Calculated properties

We ran r²SCAN + spin-orbit coupling on Cu₂HgSnSeS₃ in No. 8 (remark: The undoped crystal's own electrons and holes change the coefficient by 10 μV/K or more up to 10¹⁹ per cm³ at 300 K, up to 10²⁰ at 600 K and up to 10²⁰ at 900 K, and the second set's often at heavier doping and lower temperature too. Those values, of which some even have their sign reversed, hang on the gap, and on giving electrons and holes the same relaxation time. r2SCAN usually makes a gap too narrow. HSE06 gives these bands a gap of 0.62 eV) and found that its Seebeck coefficient along the maximum-conductivity direction at zero doping and T = 300 K is -78 uV/K, its Seebeck coefficient along the maximum-conductivity direction at zero doping and T = 600 K is -61 uV/K, its Seebeck coefficient along the maximum-conductivity direction at zero doping and T = 900 K is -63 uV/K, its intrinsic S at T = 300 K along the principal axis with the second-largest σ is -77 uV/K, its intrinsic S at T = 600 K along the principal axis with the second-largest σ is -52 uV/K and its intrinsic S at T = 900 K along the principal axis with the second-largest σ is -35 uV/K.
When cubic antiperovskite Ca₃AsN is calculated with r2SCAN, the nearest-neighbour Ca–N distance is 2.37 Å and the nearest-neighbour Ca–As distance is 3.35 Å.